According to DFT (r2SCAN), Ca₃Ni₂O₅ [Cm, #8] has a magnetic moment of 0.28 μB/atom.